Computed values

formula & space group & case & method & result \\
\hline
orthorhombic LuFeO3 & Pnma & (100) surface, 8.3 Å film & r2SCAN & E$_{vac}$ − E$_{VBM}$ 4.89 eV \\
Ti$_{3}$AlC & R$\bar{3}$m, #166 & substitutional Cd on the Al site, substituted fraction x = 1/7 & r2SCAN & D(E) averaged from about 0.4 eV below to about 0.4 eV above E$_{F}$ 0.622 states/eV per atom \\